[GGA-PBEsol] HfTi₇N₈ (#10): electronic DOS in a window of about ±0.4 eV centered on the Fermi energy = 0.398 states/eV per atom
[GGA-PBEsol] Hf₂TiC₃ (#10), biaxial ε∥ = -1.2%, (001) plane: electronic DOS in a window of about ±0.4 eV centered on the Fermi energy = 0.149 states/eV per atom, average of the two in-plane principal stresses (tension taken as positive) = -6.753 GPa
[AM05] Ni7Ge2Si2 (P3m1): electronic DOS in a window of about ±0.4 eV centered on the Fermi energy = 0.518 states/eV per atom
[PW91] AuSbAsBr (P3m1), at 2 GPa: electronic DOS in a window of about ±0.4 eV centered on the Fermi energy = 0.460 states/eV per atom